(110) 180° domain wall in tetragonal PbTiO3
functional: r2SCAN+rVV10
remark: not checked against measurements
domain wall energy per unit area: 192.7 mJ/m²
domain-wall sideways-motion barrier per unit area (entire wall advancing one step): 112.2 mJ/m²
polarisation difference between the two domains separated by the wall: 193.3 μC/cm²
expansion normal to the domain wall: 1 pm
largest Bloch-like polar displacement in the wall: 0.01 Å

bare TiSi2 (001) substrate (C54 phase), C atom (in C6H7; bonded to 3 H and C) of reacted Pt(MeCp)Me3 (split into C3H9Pt (on Si and Ti) and C6H7 (on Ti)), surface coverage 0.64 nm⁻²
functional: r2SCAN ΔSCF on r2SCAN+rVV10 geometries
remark: not checked against measurements; the thin slab distorts; the surface is metastable, as it has a lower form; other products may be lower
core-level C 1s binding-energy shift (relative to C bonded to 3 H and C in gaseous Pt(MeCp)Me3, after adding the adsorbate-free surface's work function): -1.77 eV
initial-state part of the C 1s shift (relative to C bonded to 3 H and C in gaseous Pt(MeCp)Me3, after adding the adsorbate-free surface's work function): 0.19 eV
final-state (screening) part of the C 1s shift (relative to C bonded to 3 H and C in gaseous Pt(MeCp)Me3, after adding the adsorbate-free surface's work function): -1.96 eV

α-quartz SiO2(0001) with a surface concentration of geminal silanols of 9.7 × 10¹⁴ cm⁻², ordered monolayer of the silanetriol C11H26O3Si (O-H* + R-Si(OH)3 → O-Si(OH)2R* + H2O, R = undecyl), 4.87 × 10¹⁴ molecules/cm², 1 per cell
functional: optB88-vdW on rev-vdW-DF2 geometries
remark: this kind of calculation missed its lab check; such changes were mostly too negative; the silanes aren't cross-linked; includes a rearrangement of the surface
work function change upon coating (vacuum level shift, no band bending): -1.33 eV

gaseous WCl(OH)⁻, quartet, anion of: chloro(hydroxo)tungsten
functional: ωB97X-D3(BJ)
harmonic vibrational frequency of mode 1 of 6 (ascending order): 43 cm^-1
harmonic vibrational frequency of mode 2 of 6 (ascending order): 119 cm^-1
harmonic vibrational frequency of mode 3 of 6 (ascending order): 311 cm^-1
harmonic vibrational frequency of mode 4 of 6 (ascending order): 611 cm^-1
harmonic vibrational frequency of mode 5 of 6 (ascending order): 653 cm^-1
harmonic vibrational frequency of mode 6 of 6 (ascending order): 3806 cm^-1

OH adlayer on the Si-terminated TiSi(210) surface (b < c < a), in-plane cell area 0.97 nm²
functional: rev-vdW-DF2
φ (coverage 1.0 nm⁻²): 4.48 eV
mean atoms-in-molecules (Bader) net charge per adsorbate at 1.0 per square nanometre: -0.55 e
φ (coverage 4.1 nm⁻²): 3.85 eV
mean atoms-in-molecules (Bader) net charge per adsorbate at 4.1 per square nanometre: -0.76 e
φ (coverage 6.2 nm⁻²): 4.02 eV
mean atoms-in-molecules (Bader) net charge per adsorbate at 6.2 per square nanometre: -0.69 e

Al7BN8 (space group Cm, monoclinic), Ru at the B position, alloy with an ordered atomic arrangement
functional: DFT-r2SCAN
remark: the spin is unsure
number of unpaired electrons in the +3 charge state: 2
number of unpaired electrons in the +2 charge state: 1
number of unpaired electrons in the +1 charge state: 0.0
number of unpaired electrons in the 0 charge state: 1
number of unpaired electrons in the -1 charge state: 2
number of unpaired electrons in the -2 charge state: 3

Bi adatom on free-standing 1L 1H-MoSe2 with a MoSe6 nanopore (one Mo and all six Se bonded to it absent)
functional: r2SCAN+rVV10
remark: not checked against measurements; the empty opening is metastable; the atom falls into the opening, which then holds it; leaving the opening costs more
trans-sheet penetration energy barrier measured from the as-landed position: 0.00 eV

C dangling bond with three Si neighbors and an added H atom near the polar 4H-SiC/SiO2 interface in model 3, 0.9 Å deep in 4H-SiC, interface 2, C-face (000-1) 4H-SiC/SiO2
functional: DFT-HSE06
remark: one site in one model
net spin magnetic moment in charge state 0: 0.00 μB